First-principles data

Task: estimate the ωB97M-V/SMD//B3LYP-D4 result for the oxidative attack of aqueous HO₂⁻ on the Ge–Si bond of the GeH₂F–SiH₃ cluster model of SiGe (extra explicit H2O: 3, etchant: 1 mol/L, reaction type: multistep oxidation) (remark: this method missed its lab check; no saddle was found, so a constrained structure stands in for it).
Answer: electronic energy of TS1 (Ge–O bond formation) relative to the isolated reactants -29.7 kJ mol⁻¹ and electronic energy of the third transition state (Ge–Si bond breaking) with respect to the separated reactants -54.9 kJ mol⁻¹

Q: What does ωB97M-V/SMD//B3LYP-D4 give for Ge–O bond cleavage in GeH(SiH₃)₂-OH (a cluster model of SiGe) by HF together with H₃O⁺ in aqueous solution (1 M pre-complexed etchant, +3 explicit H2O, associative route) (remark: this method missed its lab check)?
A: The E_elec rel. to isolated reactants (TS1, Ge-F formation/H transfer) is -42.6 kJ mol⁻¹, the electronic energy ΔE of the addition intermediate referenced to the free reactants is -60.9 kJ mol⁻¹ and the E_el(product complex) − E_el(separated reactants) is -62.0 kJ mol⁻¹.

Task: estimate the ωB97M-V/SMD//B3LYP-D4 result for In–N bond oxidation in In(OH)₂(H₂O)-NH₂ (InN cluster model) by aqueous H₂O₂ (extra explicit H2O: 3, etchant: 1 mol/L, reaction type: multistep oxidation) (remark: this method missed its lab check; includes the metal's uptake of water; the metal may hold too few waters).
Answer: E_elec rel. to isolated reactants (TS1, In-O formation/H transfer) -41.6 kJ mol⁻¹

Task: estimate the ωB97M-V/SMD//B3LYP-D4 result for the cleavage of the Ge–Ge bond in the Ge cluster model GeH₂(GeH₃)-GeH₃ by aqueous OH⁻ (1 M etchant, +2 explicit H2O, direct reaction, no adduct formed) (remark: this method missed its lab check; no saddle was found, so a constrained structure stands in for it).
Answer: electronic energy of the first transition state relative to the separated reactants (Ge-O forms, Ge-Ge breaks and H transfer) 27.1 kJ/mol

Task: estimate the ωB97M-V/SMD//B3LYP-D4 result for the aqueous cleavage of the Ge-Ge bond of GeH2(GeH3)-GeH3 (a cluster model of germanium) by HF2⁻ (4 further explicit waters, etchant at 1 mol/L, direct path with no adduct) (remark: this method missed its lab check; no saddle was found, so a constrained structure stands in for it).
Answer: electronic energy of the first transition state relative to the separated reactants (Ge-F forms and Ge-Ge breaks) 102.6 kJ/mol

Task: estimate the ωB97M-V/SMD//B3LYP-D4 result for the titanium silicate model compound Si(OH)₃-OTi(OH)₃ undergoing neutral Si–O hydrolysis in aqueous medium (in neat water with 3 additional explicit waters, associative route) (remark: this method missed its lab check; includes the metal's uptake of water; the metal may hold too few waters; forms with a further bridge, which can be much lower, were left out).
Answer: E_elec rel. to isolated reactants (TS1, Si-O formation/H transfer) -16.0 kJ mol⁻¹, electronic energy ΔE of the addition intermediate referenced to the free reactants -33.9 kJ mol⁻¹, relative electronic energy of TS2 (Si-O scission, separated reactants as zero) -16.5 kJ mol⁻¹ and E_el(product complex) − E_el(separated reactants) -42.2 kJ mol⁻¹

Task: estimate the ωB97M-V/SMD//B3LYP-D4 result for Si–Ge bond oxidation in SiH₂(OH)-GeH₃ (SiGe cluster model) by aqueous H₂SO₅ (3 additional explicit water molecules, 1 M preassociated etchant, stepwise oxidation) (remark: this method missed its lab check; no saddle was found, so a constrained structure stands in for it).
Answer: electronic energy change from the isolated reactants to the first TS (silicon–oxygen bond formation and 2 hydrogen transfers) 22.3 kJ mol⁻¹

Task: estimate the ωB97M-V/SMD//B3LYP-D4 result for the aqueous cleavage of the Ge-O bond of GeF3-OSi(OH)3 (a cluster model of a silicate of Ge) by HF2⁻ (3 further explicit waters, etchant at 1 mol/L, associative path) (remark: this method missed its lab check; no saddle was found, so a constrained structure stands in for it).
Answer: E_elec rel. to isolated reactants (TS1, Ge-F formation/H transfer) -62.1 kJ mol⁻¹

Task: estimate the ωB97M-V/SMD//B3LYP-D4 result for the aqueous oxidation of the Si-Si bond of SiH₂F-SiH₃ (a silicon cluster model) by H₂O₂ with F⁻ (3 additional explicit water molecules, 1 M preassociated etchant, stepwise oxidation) (remark: this method missed its lab check; no saddle was found, so a constrained structure stands in for it).
Answer: E_elec rel. to isolated reactants (TS1, Si-O formation/H transfer) -6.4 kJ mol⁻¹